{"compound": "TlGa₄I₅", "space_group": "Immm, #71", "method": "r²SCAN+rVV10", "computed electronic band gap [eV]": 1.6}
{"compound": "Ba3TeO6", "space_group": "Fm-3m", "method": "HSE06", "computed electronic band gap [eV]": 5.3}